gas-phase dissociation SiMe3(Me-amd) → SiMe3 + Me-amd, Me-amd: N,N'-dimethylacetamidinato
functional: B2GP-PLYP-D3(BJ)//ωB97X-D3(BJ)
remark: not checked against measurements
bond dissociation energy D_0: 4.19 eV

the gas-phase dissociation ZrCl3(NSi2H6) → ZrCl3 + NSi2H6
functional: B2GP-PLYP-D3(BJ)//ωB97X-D3(BJ)
remark: not checked against measurements
bond dissociation energy D_0: 4.87 eV

the gas-phase dissociation MoCl(CO)5 → Mo(CO)5 + Cl
functional: B2GP-PLYP-D3(BJ)//ωB97X-D3(BJ)
remark: not checked against measurements
bond dissociation energy D_0: 2.47 eV

gas-phase bond fission of GaCl(NH3) yielding Ga(NH3) + Cl
functional: B2GP-PLYP-D3(BJ)//ωB97X-D3(BJ)
remark: not checked against measurements
bond dissociation energy D_0: 4.77 eV

gas-phase TaF5(AsH3) fragmentation yielding TaF5 and AsH3
functional: PBE0-D3(BJ)//ωB97X-D3(BJ)
remark: not checked against measurements
bond dissociation energy D_0: 0.44 eV

gas-phase dissociation ZnEt(OEt) → ZnEt + OEt
functional: PBE0-D3(BJ)//ωB97X-D3(BJ)
remark: not checked against measurements; a structure keeps a stray imaginary mode
bond dissociation energy D_0: 3.44 eV

gas-phase bond fission of PtO2 yielding PtO + O
functional: CCSD(T)//ωB97X-D3(BJ)
remark: not checked against measurements; some of this molecule's thresholds have a large triples correction
bond dissociation energy D_0: 5.20 eV

gas-phase bond fission of LuOCl yielding LuO + Cl
functional: ωB97M-V//ωB97X-D3(BJ)
remark: not checked against measurements
bond dissociation energy D_0: 4.55 eV

the gas-phase dissociation LaCl2(SH) → LaCl(SH) + Cl
functional: PBE0-D3(BJ)//ωB97X-D3(BJ)
remark: not checked against measurements
bond dissociation energy D_0: 5.26 eV

gas-phase dissociation ZnEtCl → ZnEt + Cl
functional: ωB97M-V//ωB97X-D3(BJ)
remark: not checked against measurements
bond dissociation energy D_0: 4.66 eV

gas-phase bond fission of TiF4(OH2) yielding TiF3(OH2) + F
functional: B2GP-PLYP-D3(BJ)//ωB97X-D3(BJ)
remark: not checked against measurements
bond dissociation energy D_0: 5.45 eV

gas-phase dissociation AlMe2Cl → AlMeCl + CH3
functional: ωB97M-V//ωB97X-D3(BJ)
remark: not checked against measurements
bond dissociation energy D_0: 3.63 eV

gas-phase dissociation GaMe2(OMe) → GaMe(OMe) + CH3
functional: PBE0-D3(BJ)//ωB97X-D3(BJ)
remark: not checked against measurements
bond dissociation energy D_0: 3.08 eV

gas-phase dissociation tBuNHNH2 → tBu + N2H3, parent molecule: tert-butylhydrazine
functional: CCSD(T)//ωB97X-D3(BJ)
remark: not checked against measurements
bond dissociation energy D_0: 2.82 eV

gas-phase dissociation InMe2(OiPr) → InMe2 + OiPr
functional: CCSD(T)//ωB97X-D3(BJ)
remark: not checked against measurements
bond dissociation energy D_0: 3.60 eV

gas-phase bond fission of ClO3F yielding ClO2F + O
functional: B2GP-PLYP-D3(BJ)//ωB97X-D3(BJ)
remark: not checked against measurements
bond dissociation energy D_0: 1.99 eV

the gas-phase dissociation AlH(OtBu) → Al(OtBu) + H
functional: B2GP-PLYP-D3(BJ)//ωB97X-D3(BJ)
remark: not checked against measurements
bond dissociation energy D_0: 1.40 eV

gas-phase dissociation tmeda → CH2NMe2 + CH2NMe2, parent molecule: tetramethylethylenediamine
functional: CCSD(T)//ωB97X-D3(BJ)
remark: not checked against measurements
bond dissociation energy D_0: 3.07 eV

gas-phase dissociation SiF(NMe2)2 → Si(NMe2)2 + F
functional: r2SCAN-D4//ωB97X-D3(BJ)
remark: not checked against measurements
bond dissociation energy D_0: 4.89 eV

gas-phase dissociation SnEt2Cl2 → SnEt2Cl + Cl
functional: B2GP-PLYP-D3(BJ)//ωB97X-D3(BJ)
remark: not checked against measurements
bond dissociation energy D_0: 4.03 eV

gas-phase IrF(CO) fragmentation yielding IrF and CO
functional: r2SCAN-D4//ωB97X-D3(BJ)
remark: not checked against measurements; includes a large, rough spin-orbit shift
bond dissociation energy D_0: 3.15 eV

gas-phase dissociation IrMe3 → IrMe2 + CH3
functional: CCSD(T)//ωB97X-D3(BJ)
remark: not checked against measurements
bond dissociation energy D_0: 2.70 eV

gas-phase dissociation TaO(OMe) → TaO + OCH3
functional: ωB97M-V//ωB97X-D3(BJ)
remark: not checked against measurements; spin-contaminated
bond dissociation energy D_0: 4.54 eV

the gas-phase dissociation MoO2Me → MoO2 + CH3
functional: B2GP-PLYP-D3(BJ)//ωB97X-D3(BJ)
remark: not checked against measurements
bond dissociation energy D_0: 3.02 eV